formula; space group; system; functional; remark; result
reaction Ru(Me-amd)2(CO)2* → Ru(CH3NC(CH3)NCH2)(Me-amd)(CO)2* + H* on Ru(0001); -; Me-amd: N,N'-dimethylacetamidinate; r²SCAN+rVV10//rev-vdW-DF2; the same calculation in rev-vdW-DF2 missed its lab check; "activation barrier from the adsorbed reactant 0.45 eV; energy of the transition state relative to the gas-phase reactant -5.08 eV"
vapor-phase ligand metathesis of RuOF4 with Zn(C2H5)2 giving RuO(C2H5)F3 and Zn(C2H5)F; -; -; PBE0-D3(BJ)//ωB97X-D3(BJ); not checked against measurements; reaction enthalpy at 298 K -176.7 kJ/mol
diamond cubic elemental silicon; Fd-3m, #227; Al–Al complex (Al_{Si}–Al_{Si}), spin state with total moment 0 μB for defect charge 0 and 1 μB for defect charge -1; HISS; -; "mass-weighted displacement ΔQ between the charge states (0/-1) 1.85 amu^½ Å; largest displacement of an atom between the charge states (0/-1) 0.23 Å"
an Al vacancy near the interface of Al2O3 on Al0.25Ga0.75N(0001); -; 6.0 Å into the Al0.25Ga0.75N from interface 1, the Ga face, (0001), of Al0.25Ga0.75N against Al2O3, at a site bonded to 4 N; DFT (r2SCAN); "one site in one model; the defect moves or rebonds away from this site; the same calculation in HSE06 missed its lab check"; effective correlation energy U (charge +3) 0.89 eV
hafnium zirconate; Pc, #7; vacancy–W complex (v_{O}–W_{Hf}), polar orthorhombic phase, Hf and Zr in alternate (001) planes, charge +3, spin 1/2, on the O site with 2 Hf and 2 Zr at a mean 2.19 Å, about C1 symmetry, nucleus: Zr with 7 O at 2.03 to 2.32 Å, 3.4 Å from the atom with the most spin; PBEsol on HSE06 geometries; -; net spin on the atom (in its Voronoi cell) 0.014 electrons
the aqueous cleavage of the Si-N bond of Si(CH3)3-NHSiH3 (a cluster model of SiCN) by F⁻ with NH4⁺; -; 3 further explicit waters, etchant at 1 mol/L, its parts already together, associative path; LC-ωPBE-D3(BJ)/SMD//B3LYP-D4; this method missed its lab check; "Gibbs energy of the reactant complex relative to the separated reactants (25 °C) 24.6 kJ/mol; Gibbs energy of the first transition state relative to the separated reactants (Si-F forms, 25 °C) 72.5 kJ/mol; Gibbs energy of the intermediate relative to the separated reactants (adduct, 25 °C) 47.7 kJ/mol; Gibbs energy of the product complex relative to the separated reactants (25 °C) 10.5 kJ/mol"
pristine TiN(100); -; "surface Ti atom (bonded to 5 N, and to Cl of the adsorbate; 0.1 Å below the adsorbate-free surface's top heavy atom) beside the adsorbed product of the step AlMe2Cl → AlMeCl* + Me*, surface coverage 0.86 nm⁻²"; RPBE ΔSCF on r²SCAN+rVV10 geometries; "its lab check passed, but had no case like this; the program warned about the relaxation's electronic state; the product may have lower forms"; core-level Ti 2p3/2 binding-energy shift (relative to the substrate's own line) 0.11 eV
amorphous ternary oxide containing indium and gallium in a mole ratio of 1 to 2; -; "Ga atom (bonded to 4 O; 3.39 Å from the defect) at interstitial H (charge -1; as H on metal; nearest metals Ga at 1.7 Å, In at 1.9 Å, Ga at 3.0 Å, Ga at 3.3 Å and In at 3.3 Å)"; HSE06 on r²SCAN geometries; "such values missed their lab check; a learned potential made the glass; usually not the lowest form at this charge"; quadrupole coupling C_Q of ⁷¹Ga 18.7 MHz
bulk solid AlF3; R-3c; etch reaction AlF3(s) + iPrOH(g) → AlF2(OiPr)(g) + HF(g); r²SCAN+rVV10; -; overall reaction energy per atom removed 3.90 eV
hafnium(IV) oxide; Pca21, #29; Ta–La complex (Ta_{Hf}–La_{Hf}), charge -3, spin 1/2, about C1 symmetry, nucleus: O with 4 Hf at 2.13 to 2.26 Å, 3.67 Å from the atom with the most spin; hybrid DFT (HSE06); the electron may be partly the host's own; "principal ¹⁷O hyperfine value (smallest in size) -3.25 MHz; principal ¹⁷O hyperfine value (middle in size) -3.33 MHz; principal ¹⁷O hyperfine value (largest in size) -7.36 MHz; core-polarization part of the isotropic ¹⁷O hyperfine coupling 0.69 MHz"
Zn(C2H5)(acac)* → Zn(C2H5)* + acac* on Co(0001); -; acac: acetylacetonate; r²SCAN+rVV10//rev-vdW-DF2; "the same calculation in rev-vdW-DF2 missed its lab check; a bond is so stretched that an adsorbate may be little more than its pieces; the path may not begin at the reactant's pose; no saddle, as the path falls straight to the products; the top lies below the separated reactants or products"; energy of the proposed path's top above the adsorbed reactant -0.02 eV
reaction MoH2Cp2* → MoHCp2* + H* on Mo(321) precovered with 10.8 H per nm²; -; 1.67 nm² surface supercell; r²SCAN+rVV10//rev-vdW-DF2; "the same calculation in rev-vdW-DF2 missed its lab check on clean surfaces' barriers; an adsorbate's ring lies on the surface, and has nearly left its metal"; activation barrier from the adsorbed reactant 0.05 eV
3C-SiC(001)-2×1, otherwise covered with H; -; reaction B(CH3)3(g) → B(CH3)2* + CH3* (dissociative adsorption) at the two atoms of one dimer (bare Si and bare Si), surface cell area 1.52 nm²; r²SCAN+rVV10; not checked against measurements; "adsorption energy before reaction (negative if bound) -0.55 eV; reaction energy (from the separated reactants to the product) -2.72 eV"
zinc blende gallium monophosphide; -; Ga-on-P antisite defect (Ga_{P}), charge +1, spin 3/2, about Td symmetry, nucleus: Ga with 4 Ga at 2.54 to 2.56 Å, part of the defect and with the most spin; hybrid DFT (HSE06); "the ground state is unsure; the isotropic part lacks core polarization"; "principal ⁶⁹Ga hyperfine value (smallest in size) -130 MHz; principal ⁶⁹Ga hyperfine value (middle in size) -130 MHz; principal ⁶⁹Ga hyperfine value (largest in size) -130 MHz"
H2O2 adsorbed on amorphous Al2O3 with 7.2 F per nm²; -; undissociated, 0.90 molecules/nm²; r²SCAN+rVV10; "one small patch, and a learned potential made the glass; the surface is metastable, as it has a lower form; a bond of the surface opens"; "shortest bond from adsorbate O to surface Al 1.96 Å; shortest hydrogen bond (O-H···F, from the adsorbate's H to the acceptor) 1.71 Å; largest change in O-H bond length on adsorption 0.025 Å; largest change in O-O bond length on adsorption -0.011 Å"
the gas-phase ligand exchange Co(acac)2 + AlH(CH3)2 → CoH(acac) + Al(acac)(CH3)2; -; acac: acetylacetonate; transition-state theory with Eckart tunneling on PBE0-D3(BJ)//ωB97X-D3(BJ); "not checked against measurements; in ωB97M-V at 300 °C it's limited by collisions, so only an upper bound; overstated, as the saddle lies below the reactants"; "log10 of the rate constant in cm³ molecule⁻¹ s⁻¹ (100 °C, high-pressure limit) -9.5; log10 of the rate constant in cm³ molecule⁻¹ s⁻¹ (200 °C, high-pressure limit) -9.4; log10 of the rate constant in cm³ molecule⁻¹ s⁻¹ (300 °C, high-pressure limit) -9.4; log10 of the rate constant in cm³ molecule⁻¹ s⁻¹ (400 °C, high-pressure limit) -9.7"